DFT results

defect complex V_O + 2 H near the heterointerface of an amorphous Al2O3 film on amorphous InGaZnO4, 6.4 Å from interface 1 on the amorphous InGaZnO4 side
functional: HSE06 hybrid DFT
remark: one site in one model; the defect moves or rebonds away from this site; a lower structure may be missing; the passivant doesn't stay bonded at the defect; its depth differs with its charge; not checked against measurements
E_reaction (passivation, H2 reservoir) at EF = E_midgap of amorphous InGaZnO4, negative for exothermic: -2.86 eV

regular As-As bond with added 2 H near the interface of Al2O3 on As-terminated In0.5Ga0.5As(001), top interface Al2O3/In0.5Ga0.5As(001) with As termination, no. 1, 1.2 Å on the In0.5Ga0.5As side
functional: HISS
remark: one site in one model; includes a wider rearrangement of the stack; not checked against measurements
energy change upon passivation, with atoms supplied by or released as H2 molecules and the Fermi energy at the center of the In0.5Ga0.5As bandgap (negative when exothermic): -0.15 eV

oxygen vacancy after addition of 2 H in the near-interface region of Al2O3 (amorphous) on In2O3(001) (bixbyite), 5.2 Å from interface 1 on the amorphous Al2O3 side
functional: HISS
remark: one site in one model; a nearby site is lower; a lower state of another sort isn't counted; a lower structure may be missing; the passivant doesn't stay bonded at the defect; includes a wider rearrangement of the stack; not checked against measurements
passivation reaction energy with respect to H2 molecules, with the Fermi level at midgap of bixbyite In2O3 (negative = exothermic): -4.20 eV

Hf on In's site with added H near the interface of amorphous Al2O3 on amorphous In3GaZn2O8, 2.4 Å into the amorphous In3GaZn2O8 from interface 1
functional: r2SCAN meta-GGA
remark: one site in one model; not checked against measurements
E_reaction (passivation, H2 reservoir) at EF = E_midgap of amorphous In3GaZn2O8, negative for exothermic: -1.50 eV